{"compound": "cubic diamond (carbon)", "system": "Pt_{C} center, charge state +1, 1 unpaired electron, free-carrier scattering neglected, defect concentration 1 × 10²⁰ cm⁻³", "method": "r²SCAN + T-matrix and Boltzmann transport", "remark": "this method missed its lab check on dopants that give free carriers; leaves out scattering by the defect's spin or reorientation; rough, as its electronic state depends on the k-points; the force constants are rough", "lattice thermal conductivity at 200 K [W/(m K)]": 365, "lattice thermal conductivity at 400 K [W/(m K)]": 366, "lattice thermal conductivity at 600 K [W/(m K)]": 354}
{"compound": "corundum (aluminum oxide)", "system": "C_{Al} center, direction-averaged, neutral charge state, spin S = 1/2, off-site carbon, concentration 1x10^20 cm^-3", "method": "PBEsol (partly with r²SCAN force constants) + T-matrix and Boltzmann transport", "remark": "the same calculation in r2SCAN missed its lab check; leaves out scattering by the defect's spin or reorientation", "lattice thermal conductivity at 200 K [W/(m K)]": 54.0, "lattice thermal conductivity at 400 K [W/(m K)]": 22.1, "lattice thermal conductivity at 600 K [W/(m K)]": 14.6}
{"compound": "c-boron phosphide", "system": "Y_{B} center, neutral, Y relaxed off-center, defect concentration 1 × 10²⁰ cm⁻³", "method": "r²SCAN + T-matrix and Boltzmann transport", "remark": "this method missed its lab check; may not be converged in the phonon mesh", "lattice thermal conductivity at 200 K [W/(m K)]": 160, "lattice thermal conductivity at 400 K [W/(m K)]": 91.3, "lattice thermal conductivity at 600 K [W/(m K)]": 70.8}
{"compound": "3C-silicon carbide", "system": "Pb_{Si} center, neutral charge state, defect density 1×10²⁰ cm⁻³", "method": "HSE06 (partly with r²SCAN force constants) + T-matrix and Boltzmann transport", "remark": "the same calculation in r2SCAN missed its lab check; from a small supercell, whose images affect the defect strongly", "lattice thermal conductivity at 200 K [W/(m K)]": 208, "lattice thermal conductivity at 400 K [W/(m K)]": 152, "lattice thermal conductivity at 600 K [W/(m K)]": 116}
{"compound": "aluminum nitride", "system": "Ta_{Al} center, direction-averaged, q = +2, n_def = 1e20 cm⁻³, carrier-phonon scattering not included", "method": "PBEsol (partly with r²SCAN force constants) + T-matrix and Boltzmann transport", "remark": "the same calculation in r2SCAN missed its lab check on dopants that give free carriers; the defect's scattering is probably a little low", "lattice thermal conductivity at 200 K [W/(m K)]": 118, "lattice thermal conductivity at 400 K [W/(m K)]": 79.8, "lattice thermal conductivity at 600 K [W/(m K)]": 60.3}
{"compound": "cubic boron nitride", "system": "Hf_{B} center, net charge +1 per defect, number density 1 x 10^20/cm^3, scattering by free charge carriers excluded", "method": "PBEsol (partly with r²SCAN force constants) + T-matrix and Boltzmann transport", "remark": "the same calculation in r2SCAN missed its lab check on dopants that give free carriers; the defect's scattering is probably a little low; from a small supercell, whose images affect the defect strongly", "lattice thermal conductivity at 200 K [W/(m K)]": 266, "lattice thermal conductivity at 400 K [W/(m K)]": 260, "lattice thermal conductivity at 600 K [W/(m K)]": 237}
{"compound": "rhombohedral indium gallium zinc oxide", "space_group": "No. 160", "system": "Na_{Ga} center, ordered approximant, 1e20 defects/cc, each with charge -2, excl. free-carrier scattering, directional avg.", "method": "HSE06 (partly with r²SCAN force constants) + T-matrix and Boltzmann transport", "remark": "the same calculation in r2SCAN missed its lab check on dopants that give free carriers; the defect's scattering is probably a little low; the real, disordered material conducts heat much less well", "lattice thermal conductivity at 200 K [W/(m K)]": 35.7, "lattice thermal conductivity at 400 K [W/(m K)]": 15.9, "lattice thermal conductivity at 600 K [W/(m K)]": 10.3}
{"compound": "zinc-blende GaAs", "space_group": "F-43m", "system": "interstitial Zn, charge +2, no free-carrier scattering, 1e20 defects/cm³", "method": "PBEsol (partly with r²SCAN force constants) + T-matrix and Boltzmann transport", "remark": "the same calculation in r2SCAN missed its lab check on dopants that give free carriers; the defect's scattering is probably a little low", "lattice thermal conductivity at 200 K [W/(m K)]": 29.8, "lattice thermal conductivity at 400 K [W/(m K)]": 16.5, "lattice thermal conductivity at 600 K [W/(m K)]": 11.5}
{"compound": "wurtzite beryllium oxide", "system": "B_{Be} center, direction-averaged, q = +1, n_def = 1e20 cm⁻³, carrier-phonon scattering not included", "method": "PBEsol (partly with r²SCAN force constants) + T-matrix and Boltzmann transport", "remark": "the same calculation in r2SCAN missed its lab check on dopants that give free carriers; the defect's scattering is probably a little low", "lattice thermal conductivity at 200 K [W/(m K)]": 505, "lattice thermal conductivity at 400 K [W/(m K)]": 193, "lattice thermal conductivity at 600 K [W/(m K)]": 122}
{"compound": "zinc-blende GeSi", "system": "Cr_{Si} center, ordered supercell, q = 0, 2 unpaired spins, defect density 1e20 cm⁻³", "method": "HSE06 (partly with r²SCAN force constants) + T-matrix and Boltzmann transport", "remark": "the same calculation in r2SCAN missed its lab check; leaves out scattering by the defect's spin or reorientation; from a small supercell, whose images affect the defect strongly; the real, disordered material conducts heat much less well", "lattice thermal conductivity at 200 K [W/(m K)]": 64.1, "lattice thermal conductivity at 400 K [W/(m K)]": 37.9, "lattice thermal conductivity at 600 K [W/(m K)]": 28.7}
{"compound": "indium arsenide", "system": "Ge_{In} center, net charge +1 per defect, number density 1 x 10^20/cm^3, scattering by free charge carriers excluded", "method": "HSE06 (partly with r²SCAN force constants) + T-matrix and Boltzmann transport", "remark": "the same calculation in r2SCAN missed its lab check on dopants that give free carriers; the defect's scattering is probably a little low", "lattice thermal conductivity at 200 K [W/(m K)]": 32.5, "lattice thermal conductivity at 400 K [W/(m K)]": 16.0, "lattice thermal conductivity at 600 K [W/(m K)]": 10.2}
{"compound": "aluminum arsenide", "system": "Ni_{i} center, neutral charge state, defect density 1×10²⁰ cm⁻³", "method": "r²SCAN + T-matrix and Boltzmann transport", "remark": "this method missed its lab check", "lattice thermal conductivity at 200 K [W/(m K)]": 51.0, "lattice thermal conductivity at 400 K [W/(m K)]": 29.7, "lattice thermal conductivity at 600 K [W/(m K)]": 21.6}
{"compound": "beta-gallium(III) oxide", "space_group": "No. 12", "system": "Er_{Ga} center, neutral defects on octahedrally coordinated Ga sites at 1×10²⁰ cm⁻³, orientation-averaged", "method": "PBEsol (partly with r²SCAN force constants) + T-matrix and Boltzmann transport", "remark": "the same calculation in r2SCAN missed its lab check", "lattice thermal conductivity at 200 K [W/(m K)]": 18.9, "lattice thermal conductivity at 400 K [W/(m K)]": 9.75, "lattice thermal conductivity at 600 K [W/(m K)]": 6.72}
{"compound": "diamond cubic Si", "space_group": "Fd-3m", "system": "Ca on Si's site, charge +1, 1 unpaired electron, Ca relaxed off the site, no free-carrier scattering, 1e20 defects/cm³", "method": "r²SCAN + T-matrix and Boltzmann transport", "remark": "this method missed its lab check on dopants that give free carriers; leaves out scattering by the defect's spin or reorientation; rough, as its spin state depends on the k-points; rough, as an atom is too loosely held to be harmonic; its structure depends on the supercell's size", "lattice thermal conductivity at 200 K [W/(m K)]": 56.3, "lattice thermal conductivity at 400 K [W/(m K)]": 37.9, "lattice thermal conductivity at 600 K [W/(m K)]": 29.6}
{"compound": "magnesium oxide", "system": "Zr_{Mg} center, net charge +2 per defect, number density 1 x 10^20/cm^3, scattering by free charge carriers excluded", "method": "r²SCAN + T-matrix and Boltzmann transport", "remark": "this method missed its lab check on dopants that give free carriers; the defect's scattering is probably a little low", "lattice thermal conductivity at 200 K [W/(m K)]": 57.5, "lattice thermal conductivity at 400 K [W/(m K)]": 30.3, "lattice thermal conductivity at 600 K [W/(m K)]": 20.3}
{"compound": "wurtzite GaN", "space_group": "P63mc", "system": "interstitial O, charge -2, no free-carrier scattering, 1e20 defects/cm³, averaged over directions", "method": "PBEsol (partly with r²SCAN force constants) + T-matrix and Boltzmann transport", "remark": "the same calculation in r2SCAN missed its lab check on dopants that give free carriers; the defect's scattering is probably a little low", "lattice thermal conductivity at 200 K [W/(m K)]": 131, "lattice thermal conductivity at 400 K [W/(m K)]": 74.5, "lattice thermal conductivity at 600 K [W/(m K)]": 54.6}
{"compound": "diamond-cubic Ge", "space_group": "Fd-3m", "expt.": "thermal conductivity 60 W/(m K) (bulk)", "method": "r²SCAN + Boltzmann transport (3- and 4-phonon and isotope scattering)", "remark": "only informally compared with measurements", "lattice thermal conductivity at 200 K [W/(m K)]": 94.9, "lattice thermal conductivity at 300 K [W/(m K)]": 60.4, "lattice thermal conductivity at 400 K [W/(m K)]": 44.1, "lattice thermal conductivity at 600 K [W/(m K)]": 28.0}
{"compound": "cubic boron arsenide", "space_group": "No. 216", "system": "C_{i} center, charge state +1, 1 unpaired electron, free-carrier scattering neglected, defect concentration 1 × 10²⁰ cm⁻³", "method": "PBEsol (partly with r²SCAN force constants) + T-matrix and Boltzmann transport", "remark": "the same calculation in r2SCAN missed its lab check on dopants that give free carriers; leaves out scattering by the defect's spin or reorientation; from a small supercell, whose images affect the defect strongly", "lattice thermal conductivity at 200 K [W/(m K)]": 192, "lattice thermal conductivity at 400 K [W/(m K)]": 127, "lattice thermal conductivity at 600 K [W/(m K)]": 100}
{"compound": "β-silicon nitride", "system": "O_{i} center, uncharged defects at 1E20/cm3, mean over crystal directions", "method": "PBEsol (partly with r²SCAN force constants) + T-matrix and Boltzmann transport", "remark": "the same calculation in r2SCAN missed its lab check; this method makes the pure crystal's conductivity far too high", "lattice thermal conductivity at 200 K [W/(m K)]": 167, "lattice thermal conductivity at 400 K [W/(m K)]": 80.3, "lattice thermal conductivity at 600 K [W/(m K)]": 53.1}
{"compound": "gallium phosphide", "system": "C_{Ga} center, 1×10²⁰ cm⁻³ defects in the -1 charge state, C displaced from the lattice site on relaxation, without phonon–carrier scattering", "method": "HSE06 (partly with r²SCAN force constants) + T-matrix and Boltzmann transport", "remark": "the same calculation in r2SCAN missed its lab check on dopants that give free carriers; the defect's scattering is probably a little low; from a small supercell, whose images affect the defect strongly", "lattice thermal conductivity at 200 K [W/(m K)]": 59.6, "lattice thermal conductivity at 400 K [W/(m K)]": 34.1, "lattice thermal conductivity at 600 K [W/(m K)]": 24.9}
{"compound": "aluminum antimonide", "system": "P_{Al} center, neutral charge state, defect density 1×10²⁰ cm⁻³", "method": "PBEsol (partly with r²SCAN force constants) + T-matrix and Boltzmann transport", "remark": "the same calculation in r2SCAN missed its lab check; from a small supercell, whose images affect the defect strongly", "lattice thermal conductivity at 200 K [W/(m K)]": 20.0, "lattice thermal conductivity at 400 K [W/(m K)]": 12.1, "lattice thermal conductivity at 600 K [W/(m K)]": 8.67}
{"compound": "monoclinic hafnia", "space_group": "No. 14", "system": "N_{O} center, 3-fold O site, q = -1, 1e20 cm⁻³ defects, no phonon-carrier scattering, isotropic average", "method": "r²SCAN + T-matrix and Boltzmann transport", "remark": "this method missed its lab check on dopants that give free carriers; the defect's scattering is probably a little low; the host's anharmonic force constants fit less well than usual", "lattice thermal conductivity at 200 K [W/(m K)]": 20.7, "lattice thermal conductivity at 400 K [W/(m K)]": 9.31, "lattice thermal conductivity at 600 K [W/(m K)]": 6.23}
{"compound": "indium phosphide", "system": "Ge_{In} center, net charge +1 per defect, number density 1 x 10^20/cm^3, scattering by free charge carriers excluded", "method": "r²SCAN + T-matrix and Boltzmann transport", "remark": "this method missed its lab check on dopants that give free carriers; the defect's scattering is probably a little low", "lattice thermal conductivity at 200 K [W/(m K)]": 52.6, "lattice thermal conductivity at 400 K [W/(m K)]": 27.7, "lattice thermal conductivity at 600 K [W/(m K)]": 17.9}
{"compound": "gallium antimonide", "system": "Zn_{Ga} center, net charge -1 per defect, number density 1 x 10^20/cm^3, scattering by free charge carriers excluded", "method": "r²SCAN + T-matrix and Boltzmann transport", "remark": "this method missed its lab check on dopants that give free carriers; the defect's scattering is probably a little low", "lattice thermal conductivity at 200 K [W/(m K)]": 51.4, "lattice thermal conductivity at 400 K [W/(m K)]": 23.8, "lattice thermal conductivity at 600 K [W/(m K)]": 14.7}